SnZnO₃ (R32, no. 155); LDA (remark: doubtful: it includes the strain energy of another functional's geometry); formation energy per atom: -1.84 eV per atom
Cd₃PbTe₄ (R3m, no. 160); LDA; formation energy per atom: -0.28 eV per atom
KCsCl₂ (Cmcm, no. 63); SCAN (remark: doubtful: it includes the strain energy of another functional's geometry); formation energy per atom: -2.20 eV per atom
TiWSiGe (Pmm2); PET-OMAD-S (machine-learned potential); formation energy per atom: -0.27 eV per atom
GaAlSb2 (Cm); LDA; formation energy per atom: -0.16 eV per atom
In2CoF4 (I4/mmm); PBEsol; formation energy per atom: -1.55 eV per atom
TaTiSr₂O₆ (P4/mmm, no. 123); LDA; formation energy per atom: -3.44 eV per atom
CdAg₂GeSe₄ (P1, no. 1); PET-OMat-S (machine-learned potential); formation energy per atom: -0.31 eV per atom
ZrHf₃S₈ (I-42m, no. 121); SevenNet-l3i5 (machine-learned potential); formation energy per atom: -1.33 eV per atom
WHfN₂ (P-6m2, no. 187); LDA (remark: doubtful: it includes the strain energy of another functional's geometry); formation energy per atom: -1.13 eV per atom
Ni₂Pt₃Co₂Pd (P4mm, no. 99); RPBE; formation energy per atom: -0.07 eV per atom
ScCuO₂ (P4/mmm, no. 123); PBEsol; formation energy per atom: -1.90 eV per atom